DFT results

According to r²SCAN, a C–C defect pair (C_O–C_O) in m-zirconium(IV) oxide (charge +4, at a 3-fold site of O, C1 symmetry, local vibrational mode: the 2nd highest of 3) (remark: its lab check passed, but had no case like this) has a harmonic vibrational frequency shift on substituting ¹³C for both ¹²C atoms of the defect of -30.0 cm^-1.
At the rev-vdW-DF2 on r2SCAN+rVV10 geometries level, one N2 molecule in OSG network (SiCOH) of composition Si30C10O55H30 with a third as many CH3 groups as silicon atoms (remark: not checked against measurements; the glass is a bond-switching model; in some cells what the saddle joins is unconfirmed, or the top is approximate, as no saddle converged, or the barrier is only a lower bound for its path, or a structure isn't fully relaxed) shows a median percolation barrier for diffusion through 5 glass cells, each measured from its deepest site of 0.77 eV.
At the r2SCAN molecular dynamics level, one impact of a neutral 4 eV Xe atom on clean Pt(111) (polar angle of incidence 45°, impact parameters of 1.71 Å and 0.47 Å with respect to two first-layer Pt atoms, surface temperature 0 K, depth counted downward from the top host atom) (remark: one trajectory, not a mean) shows a projectile depth in the 142.2 fs snapshot of -2.12 Å, a projectile depth in the 172.2 fs snapshot of -2.09 Å, a projectile depth in the 244.2 fs snapshot of -2.65 Å, a projectile depth in the 304.2 fs snapshot of -3.30 Å, a projectile depth in the 364.2 fs snapshot of -3.94 Å and a projectile depth in the 430.2 fs snapshot of -4.62 Å.
According to PBEsol ΔSCF on HSE06 geometries, an O atom (bonded to 1 Si at 1.64 Å and 1 Al at 1.68 Å with an angle of 129°; 3.5 Å from the defect's centre; 0.7 Å into the amorphous SiO2 from the interface) at interstitial H (charge +1; 1.5 Å into the amorphous SiO2 from the interface) in a stack of amorphous Al2O3 film on amorphous SiO2 (remark: atoms' shifts narrowly missed their lab check; one small model of the interface; includes a wider rearrangement of the stack; includes this model's interface dipole; not converged with the cell's size) has a ΔBE(O 1s) vs. the interior mean of defect-free amorphous Al2O3 of 0.25 eV and an initial-state part of ΔEB(O 1s) w.r.t. the mean EB of interior sites in amorphous Al2O3 with the defect absent of -0.02 eV.